Calculated properties

Crystal & System & Theory & Result \\
\hline
Hg substituting for Al at the Σ5 (210)[001] symmetric tilt grain boundary in fcc Al & one Hg atom per 0.18 nm² of boundary, pulled along its normal at 0 K with the lateral lattice held, 32-site bicrystal 4.0 Å across at its narrowest with boundaries 15 Å apart & r2SCAN & mean lateral stress (at the highest normal stress, tension positive) 4.0 GPa; shear stress on the boundary plane (at the highest normal stress) 0.0 GPa \\
a perfect crystal of fcc Ir & pulled normal to (111) at 0 K with the lateral lattice held and no shear, in its smallest cell, which allows no slip & r2SCAN & mean lateral stress (at the highest normal stress, tension positive) 19.4 GPa \\